Computed values

| Crystal | Space group | System | Functional | Remark | Result |
|---|---|---|---|---|---|
| δ-AuSn (10-10) | - | 15.0 Å film | DFT (LDA) | doubtful: it includes the strain energy of another functional's geometry | surface energy 0.90 J/m² |
| triclinic Sb6SeTe8 | P1, #1 | neutral antimony vacancy (site 1 of 6), 30-atom cell | PBE+D3(BJ) | - | computed widest gap near the Fermi level 0.227 eV; computed gap between filled and empty levels 0.000 eV |
| HfTaC2 | R-3m | (11-20) surface, 4.8 Å film | DFT-r2SCAN | doubtful: it includes the strain energy of another functional's geometry | surface energy 3.86 J/m² |
| monoclinic Ga5P3As2 | Cm, #8 | neutral gallium vacancy (site 1 of 5), 30-atom cell | rSCAN | doubtful: the moment doesn't fit the electron count, so bands are partly filled on this k-mesh | net spin moment of the cell 0.556 μB; largest spin moment on one atom 0.072 μB |
| FeSb2 | Pnnm | (010) surface, 9.6 Å film | DFT-PBEsol | doubtful | mean distance to the nearest neighbour 2.480 Å; distance between the film's outermost nuclei 8.422 Å; shortest distance between two atoms 2.420 Å |
| triclinic Ga4Te5S | P1, #1 | - | PET-OMAD-S (machine-learned potential) | - | transverse speed of sound in a polycrystal 1.892 km/s; elastic Debye temperature 202.1 K |
| Co3Ge2 | P-6m2 | (11-20) surface, 7.7 Å film | DFT-PBEsol | - | work function 4.92 eV |
| 3R-TaS2 | R3m | sheet, 1 layer | rSCAN | - | computed band gap 0.00 eV |
| hexagonal SrGa2 | P6/mmm, #191 | strontium-site calcium, 1 in 8 | DFT-r2SCAN | - | lattice constant a 4.296 Å; lattice constant c 4.769 Å; mean distance from the doped site to its 12 nearest neighbours 3.420 Å; change in volume per atom -1.173 % |
| monoclinic TiAl | C2/m, #12 | titanium-site niobium, 1 in 18 | DFT-PBEsol | - | density of states within about 0.4 eV of the Fermi level 0.674 states/eV per atom |
| TiNbO4 | Cmmm | (100) surface, 13.2 Å film | DFT-r2SCAN | - | work function 4.72 eV |
| rhombohedral SnSi4C5 | R3m, #160 | carbon-site boron (site 4 of 5), 1 in 15 | SevenNet-l3i5 (machine-learned potential) | - | substitution energy 1.29 eV |